DFT results

* ZrTi3C2Se2 in P3m1, neutral Se interstitial, 32-atom cell: HSE06 calculated HOMO-LUMO energy gap ΔE_HL 0.000 eV
* Pd8SnAs2 in P-1, point defect Au_Pd (13-fold site), 1 in 24: rMS-RPBEl D(E) averaged from about 0.4 eV below to about 0.4 eV above E_F 0.384 states/eV per atom